## baddeleyite-type HfO2, interstitial phosphorus atom (P_i), charge +3, no free-carrier scattering, averaged over directions
r2SCAN + T-matrix and Boltzmann transport results
remark: this method missed its lab check on dopants that give free carriers; the defect's scattering is probably a little low; the host's anharmonic force constants fit less well than usual
lattice contribution to the thermal conductivity at 300 K with 1 × 10¹⁷ defects per cm³: 13.0 W/(m K)
phononic thermal conductivity at 300 K with 1 × 10¹⁸ defects per cubic centimeter: 13.0 W/(m K)
lattice thermal conductivity (LTC) with 1 × 10^19 defects/cm^3 at T = 300 K: 12.5 W/(m K)
lattice thermal conductivity at 300 K for a defect concentration of 1 × 10²⁰ cm⁻³: 9.73 W/(m K)
k_L (300 K, defect conc. 1e21 cm⁻³): 4.90 W/(m K)

## wurtzite AlN, platinum atom occupying an aluminum lattice site (Pt_Al), charge +1, 2 unpaired electrons, no free-carrier scattering, 1e20 defects/cm³, averaged over directions
r2SCAN + T-matrix and Boltzmann transport results
remark: this method missed its lab check on dopants that give free carriers; the defect's scattering is probably a little low; leaves out scattering by the defect's spin or reorientation
lattice thermal conductivity at 300 K with defect scattering from force-constant changes only: 155 W/(m K)

## 4H-SiC, tungsten atom occupying a carbon lattice site (W_C), 4H polytype, hexagonal (h) C site, charge +2, W relaxed off the site, like an interstitial beside a vacancy, no free-carrier scattering, averaged over directions
r2SCAN + T-matrix and Boltzmann transport results
remark: this method missed its lab check on dopants that give free carriers; the defect's scattering is probably a little low
lattice contribution to the thermal conductivity at 300 K with 1 × 10¹⁷ defects per cm³: 421 W/(m K)
phononic thermal conductivity at 300 K with 1 × 10¹⁸ defects per cubic centimeter: 371 W/(m K)
lattice thermal conductivity (LTC) with 1 × 10^19 defects/cm^3 at T = 300 K: 228 W/(m K)
lattice thermal conductivity at 300 K for a defect concentration of 1 × 10²⁰ cm⁻³: 84.6 W/(m K)

## BN (space group F-43m), interstitial Fe, charge -1, 1 unpaired electron, no free-carrier scattering, 1e20 defects/cm³
r2SCAN + T-matrix and Boltzmann transport results
remark: this method missed its lab check on dopants that give free carriers; the defect's scattering is probably a little low; leaves out scattering by the defect's spin or reorientation; may not be converged in the phonon mesh
LTC at 300 K with the defect modelled as massless and altering only the interatomic force constants: 279 W/(m K)